| crystal | system | theory | remark | result |
|---|---|---|---|---|
| amorphous In-Zn-O with In:Zn = 1:5 | O atom (bonded to 4 Zn at 1.88 to 2.03 Å), pristine structure from quench run 3 | HSE06 on r²SCAN geometries | such values missed their lab check; a learned potential made the glass; the sign means little, as η is near 1 | ¹⁷O C_Q 1.85 MHz |
| CH3-precovered Ru(0001) (5.9 CH3 per nm²) with adsorbed CHOH | in-plane cell area 1.02 nm² | rev-vdW-DF2 | an adsorbed state may be short-lived | q_ads (Bader) -0.41 e; adsorbate-induced work function change -0.07 eV; highest harmonic vibrational frequency of the adsorbate 3517 1/cm |